First-principles data

Crystal; Space group; Case; Functional; Strain energy [meV atom⁻¹]; Direction-averaged in-plane stress σip (positive for tension) [GPa]
AlGaCu₂O₄; P-3m1; biaxially strained by +3% in the (0001) plane, cell otherwise fixed; r²SCAN; 20.34; 9.796